First-principles data

r2SCAN+rVV10 run on PdTe2(0001)/SrTe(100) stack finished: shortest interatomic distance across the interface = 3.51 angstrom, interface dipole Δ = 0.748 eV
r2SCAN+rVV10 with HSE06 band edges run on Ag2SeO4(001)/LiO(0001) junction finished: valence band offset Ev(Ag2SeO4) − Ev(LiO) = -0.742 eV, conduction band offset Ec(Ag2SeO4) − Ec(LiO) = -3.07 eV
r2SCAN+rVV10 run on VN(100)/YSF(10-10) stack finished: shortest interatomic distance across the interface = 2.05 angstrom, interface dipole Δ = 0.120 eV
r2SCAN+rVV10 with HSE06 band edges run on CdTe(110)/MgBr2(0001) junction finished: valence band offset Ev(CdTe) − Ev(MgBr2) = 2.49 eV, conduction band offset Ec(CdTe) − Ec(MgBr2) = -1.68 eV
r2SCAN with HSE06 band edges run on Li/InAlP2(001) interface (remark: this method failed a lab check: a barrier's change between two contacts on one III–V crystal; this method failed a lab check: a barrier's change between two nitrides or other such compounds on Si or Ge) finished: n-SBH = 0.385 eV, p-SBH = 1.85 eV
r2SCAN+rVV10 run on LaSn3(111)/LiGa(111) stack finished: work of separation W_sep = 0.985 J m-2, shortest interatomic distance across the interface = 2.73 angstrom, ΔΦ (LaSn3 relative to LiGa) = 0.622 eV
r2SCAN with HSE06 band edges run on PdGe on Ge(001) finished: n-SBH = 0.699 eV, p-SBH = -0.0467 eV
r2SCAN+rVV10 run on Fm-3m Ni(111) on P63mc ZnO(0001)A finished: shortest interatomic distance across the interface = 1.87 angstrom, interface dipole Δ = -0.577 eV
r2SCAN+rVV10 run on Ca3Ti2O7(110)/TaON(100) stack finished: work of separation W_sep = 1.61 J m-2, shortest interatomic distance across the interface = 1.96 angstrom, interface dipole Δ = -1.87 eV
HSE06+SOC run on junction between GaAs and AlAs1−xPx (x = 0.4375), coherently strained to (001)-oriented GaAs finished: conduction band offset Ec(AlAs0.5625P0.4375) − Ec(GaAs) = -0.121 eV, valence band offset Ev(GaAs) − Ev(AlAs0.5625P0.4375) = 0.730 eV, calculated band gap Eg of GaAs = 1.30 eV, calculated band gap Eg of AlAs0.5625P0.4375 = 1.91 eV
r2SCAN+rVV10 run on BeS(110)/RuAs2(010) stack, fit 2 finished: work of separation W_sep = 0.312 J m-2, shortest interatomic distance across the interface = 2.21 angstrom, interface dipole Δ = -0.285 eV
r2SCAN+rVV10 with HSE06 band edges run on RuO2(110)/SiO2(001) (P41212) contact (remark: this method failed a lab check: a barrier's change between two metals on one substrate) finished: n-SBH = 4.70 eV, p-SBH = 2.85 eV